Tl2FeBrF4 [P4/mmm, tetragonal] was studied in r2SCAN, where its magnetization M equals 0.00 μB/atom.
chalcopyrite CdSnP2 was studied in LDA, where its magnetization M equals 0.00 μB/atom.
Li4H [R-3m, rhombohedral] was studied in r2SCAN, where its magnetization M equals 0.00 μB/atom.
K2Ba2Pt [P3m1, trigonal] was studied in r2SCAN+rVV10, where its magnetization M equals 0.00 μB/atom.
Within r2SCAN, ilmenite LiNbO3 is found to have a magnetization M of 0.00 μB/atom.
MoO3 [I4mm] was studied in r2SCAN+D4, where its magnetization M equals 0.00 μB/atom.
Within r2SCAN, ordered MnGa0.5Al0.5 [I4/mmm, tetragonal] is found to have a magnetization M of 0.00 μB/atom.
Within r2SCAN, LuNiZn4 [P-6m2] is found to have a magnetization M of 0.00 μB/atom.